Computed values

DD-PBE0 on HSE06 geometries predicts that substitutional copper on the yttrium site (Cu_Y) in cubic Y₂O₃ in Ia3̄ (charge 0, spin 1, on the Y site with 6 O at a mean 2.28 Å, about S6 symmetry, nucleus: Y with 6 O at 2.24 to 2.33 Å, 3.97 Å from the atom with the most spin, mean of 6 alike) (remark: hardly checked against measurements for such a metal; the isotropic part lacks core polarization) has a ⁸⁹Y Fermi contact coupling a_iso of -1.12 MHz and an anisotropic ⁸⁹Y hyperfine parameter b (A∥ = a + 2b) of -0.38 MHz.